Simulation summary

crystal & space group & system & functional & remark & result \\
\hline
RhNiCuZn & F-43m & Mn substituting for Cu, 1 in 8 & optPBE-vdW & - & electronic density of states near the Fermi level (within about 0.4 eV) 1.128 states/eV per atom; spin polarization near the Fermi level -3.44 %; total spin moment per cell 5.494 μB; maximum spin magnetic moment on a single atom 3.176 μB \\
monoclinic MgGe2O3 & C2/m, #12 & - & DFT-r2SCAN & - & E_form -1.63 eV atom⁻¹ \\
trigonal In2Ga4P5As & P3m1, #156 & Pb_{Ga} center (site 2 of 4), 25% Pb & DFT (LDA) & - & calculated ε(lowest unoccupied) − ε(highest occupied) 0.000 eV \\
V2GeO6 & C2/m & - & DFT-PBEsol & - & volume 10.1 Å³/atom \\
monoclinic Ga2Te4S & C2/m, #12 & - & rev-vdW-DF2 & - & volume 29.4 Å³/atom \\
monoclinic Hf3Zr2CN4 & C2/m, #12 & W_{Zr} center, 1 in 6 & r2SCAN+rVV10 & - & substitution energy 3.10 eV \\
rhombohedral Ta3Ru4Al & R-3m, #166 & Mn_{Ta} center (8-fold site), 1 in 12 & r2SCAN+rVV10 & - & substitution energy -1.04 eV \\
tetragonal Na2InGaSe4(100) & I-4, #82 & 6.7 Å film & DFT-PBEsol & - & E_surf 0.41 J m⁻² \\
BaSr & I41/amd & (110) surface, 10.1 Å film & DFT-r2SCAN & - & work function φ 2.44 eV \\
tetragonal CaMnIn5 & P4/mmm, #123 & neutral V_{Ca} center, 28-atom cell & DFT-r2SCAN & - & electronic density of states near the Fermi level (within about 0.4 eV) 0.439 states/eV per atom; total spin moment per cell 0.000 μB; maximum spin magnetic moment on a single atom 4.016 μB \\
trigonal magnesium iodide & P3m1, #156 & sheet, 2 layers & rVV10 & - & average electron effective mass 0.41 m0 \\
LaZrSi & P4/nmm & (100) surface, 6.4 Å film & DFT-PBEsol & - & electronic density of states near the Fermi level (within about 0.2 eV) 1.399 states/eV per atom \\
triclinic Pd5Au4Ag2 & P-1, #2 & - & SevenNet-l3i5 (machine-learned potential) & - & minimum optical phonon frequency ω_min at the Γ point (imaginary modes negative) 55.43 cm^-1 \\
monoclinic SrZnF5 & C2/c, #15 & La_{Sr} center, 1 in 4 & DFT-HSE06 & doubtful: it includes the strain energy of another functional's geometry & substitution energy -6.17 eV \\
stannite Cu2CdSnSe4 & I-42m & Si substituting for Se, 1 in 16 & DFT-PBEsol & - & substitution energy 2.09 eV \\
tetragonal ordered Sc3In0.5Ga0.5 & P4/mmm, #123 & Li_{Ga} center, 1 in 4 & DFT-PBEsol & - & substitution energy 2.23 eV \\